DFT results

| Compound | Symmetry | Theory | Remark | Formation energy referenced to the R-3m phases of RhPd<sub>4</sub> and CoPd<sub>4</sub> [meV per atom] |
|---|---|---|---|---|
| Co2RhPd12 | C2/m | HISS | doubtful: it includes the strain energy of another functional's geometry | -66.80 |